First-principles data

| crystal | system | theory | remark | result |
|---|---|---|---|---|
| amorphous SiO₂ with 4.1 OH/nm² | band of the antisymmetric Hf-O stretch of O bonded to C and Hf (mixed with the O-C stretch of CH3 bonded to O; one mode per cell) at the reacting site before the step O-H* + O-Hf(OMe)3* → (O)2Hf(OMe)2* + MeOH (earlier: Hf(OMe)4 monomer binds at O-H and loses OMe as MeOH), supercell cross-section 1.5 nm² | DFT (PBEsol) | not checked against measurements; one small patch, and a learned potential made the glass; less sure, as it couples to atoms that were held | infrared intensity (per cell, field normal to the surface) 19 km/mol |
| the reaction Ti(N(CH3)2)3Cp(NH)* → Ti(HN(CH3)2)(N(CH3)2)2CpN* on N/Ti-terminated TiN(100) | - | harmonic transition-state theory on rev-vdW-DF2 | this method missed its lab check on barriers; only an estimate, as no saddle converged; further bonds break past the saddle | log10 of the forward rate constant in s⁻¹ (200 °C) 3.6; log10 of the forward rate constant in s⁻¹ (300 °C) 5.4; log10 of the forward rate constant in s⁻¹ (400 °C) 6.7; log10 of the backward rate constant in s⁻¹ (300 °C) 4.0 |
| CoCl2(10-14) with one added CoCl2 unit | reaction Co* + 2 Cl* + Hhfac(g) → CoCl(hfac)(g) + HCl(g) at the added Co atom (originally bonded to 4 Cl), 1.49 nm² cell | RPBE//r2SCAN+rVV10 | r2SCAN+rVV10 missed its lab check on which materials etch; its electronic state is in doubt | overall reaction energy per atom removed 0.21 eV |
| hydroxylated monoclinic HfO₂(1̄11) with terminal and bridging OH densities of 2.3 and 2.3 nm⁻² respectively | band of the bend of OH bonded to two Hf (the 3rd highest in wavenumber of 6 such; one mode per cell) at the reacting site after the step O-H* + TaCl5 → O-TaCl4* + HCl, supercell cross-section 1.3 nm² | DFT (PBEsol) | not checked against measurements; the product may have lower forms | infrared intensity (per cell, field normal to the surface) 10 km/mol |